Calculated properties

| formula | symmetry | system | theory | remark | result |
|---|---|---|---|---|---|
| TiC/(AlN)_11/GaN structure at ε = +0.5% with In in atomic plane 4 of the channel | - | - | PBE | planes in order from the GaN | ns 13.6 10¹²/cm²; averaged barrier height φ_avg 2.17 eV; min. buckling of a nitride atomic layer 0.57 Å; depth of the channel electron gas 7.96 Å; energy spacing of the quantised sub-bands 0.949 eV |
| W₂O₅Cl₂ | Fmm2 | (100) facet | r2SCAN+rVV10 | - | semi-local DFT ionization potential (IP) 8.35 eV; semilocal EA 5.94 eV |